MoC3OS2Cl7 [Pc] by r²SCAN+U+rVV10 → calculated electronic band gap 2.13 eV
La6SnSe3S2 [C2/m] by HSE06 → calculated electronic band gap 0.00 eV
FeCr3(PO4)6 [P1] by HSE06 → calculated electronic band gap 0.27 eV
Rb4Au2IBr [P2/m] by HSE06 → calculated electronic band gap 3.39 eV
Ba2PrRuO6 [Fm-3m] by r2SCAN (remark: 4f levels left out) → calculated electronic band gap 1.00 eV
Sr2PbCl6 [P42/mnm] by HSE06 → calculated electronic band gap 5.58 eV
LaAgTeSe [R-3m] by r²SCAN+rVV10 → calculated electronic band gap 1.76 eV
Pu5S6 [C2/m] by HSE06 → calculated electronic band gap 0.00 eV
Sc4PBr6 [Pbam] by HSE06 → calculated electronic band gap 0.00 eV
SrLaO2At [P21/m] by HSE06 → calculated electronic band gap 4.07 eV
LaAtBr2 [P21/m] by HSE06 → calculated electronic band gap 3.45 eV
C12H11N3O7 [P-1] by HSE06 → calculated electronic band gap 3.08 eV